Simulation summary

| compound | case | theory | remark | result |
|---|---|---|---|---|
| α-cristobalite SiO2(101) with 4.9 Q3 silanols (single Si-OH) per nm² | reaction O-MoCl3(OH)* + H2O → O-MoCl2(OH)2* + HCl (co-reactant's ligand exchange; following O-H* + MoCl5 → O-MoCl4* + HCl and then O-MoCl4* + H2O → O-MoCl3(OH)* + HCl; the grafted Mo is bonded to one O of the surface), in-plane supercell area 1.63 nm² | transition-state theory on HSE06-D3(BJ)//r2SCAN+rVV10 with a CCSD(T) cluster correction | r2SCAN+rVV10 missed its lab check on barriers; the products lie above the transition state | log rate (base 10, s⁻¹ per free site) with the gas at 1 Torr as the initial state, at 200 °C 1.6; log rate (base 10, s⁻¹ per free site) with the gas at 1 Torr as the initial state, at 300 °C 1.5; log rate (base 10, s⁻¹ per free site) with the gas at 1 Torr as the initial state, at 400 °C 1.5; log10 k_ads→TS (k in s⁻¹) at 100 °C -0.6; log10 k_ads→TS (k in s⁻¹) at 200 °C 2.0; log10 k_ads→TS (k in s⁻¹) at 300 °C 3.7 |
| Cl-covered Si(001)-2×1, strained by +1.5% in its plane | reaction SiH4(g) + Cl* → H* + SiH3Cl(g) (exchange with a surface group; the two bonds swap partners) at a surface Si atom, 2.44 nm² cell | transition-state theory on ωB97M-V//r2SCAN+rVV10 with a CCSD(T) cluster correction | not checked against measurements | log rate (base 10, s⁻¹ per free site) with the gas at 1 Torr as the initial state, at 400 °C -8.9; log rate (base 10, s⁻¹ per free site) with the gas at 1 Torr as the initial state, at 600 °C -6.1; log rate (base 10, s⁻¹ per free site) with the gas at 1 Torr as the initial state, at 800 °C -4.3; log rate (base 10, s⁻¹ per free site) with the gas at 1 Torr as the initial state, at 1000 °C -3.1 |